formula & symmetry & case & method & remark & specific surface energy [J m⁻²] \\
\hline
MgCuAl2 & Cmcm & (001) surface, 3.5 Å film & r2SCAN & doubtful: it includes the strain energy of another functional's geometry & 1.58 \\